{"formula": "reaction Ru(CH3)Cp(CO)2* → Ru(CH2)Cp(CO)2* + H* on Ru(0001) precovered with 1.9 (Cp) per nm²", "case": "1.59 nm² cell", "xc": "r2SCAN+rVV10//rev-vdW-DF2", "remark": "the same calculation in rev-vdW-DF2 missed its lab check on clean surfaces' barriers", "forward activation barrier from the adsorbed reactant [eV]": 0.55, "transition-state energy referenced to the vapour-phase reactant [eV]": -2.82}
{"formula": "the reaction Rh(acac)(cod)* → Rh(acac)* + cod* on Rh(111) precovered with 11.4 Al per nm²", "case": "1.57 nm² cell, acac: acetylacetonate, cod: 1,5-cyclooctadiene", "xc": "optB88-vdW//rev-vdW-DF2", "remark": "the same calculation in rev-vdW-DF2 missed its lab check on clean surfaces' barriers; a bond is so stretched that an adsorbate may be little more than its pieces; the layer has a lower arrangement that the search missed; the barrier may be far too high, as the path may not begin at the reactant's lowest pose; the saddle has no imaginary mode on a rigid slab; the surface itself rearranges; the search may have missed a lower arrangement of the layer", "forward activation barrier from the adsorbed reactant [eV]": 1.18}
{"formula": "surface reaction (CH3)2NNH2(ads) → N(CH3)2(ads) + NH2(ads) on NH-covered Mo(110) (10.7 NH per nm²)", "case": "1.12 nm² cell", "xc": "optB88-vdW//rev-vdW-DF2", "remark": "the same calculation in rev-vdW-DF2 missed its lab check on clean surfaces' barriers; further bonds break past the saddle", "forward activation barrier from the adsorbed reactant [eV]": 0.72}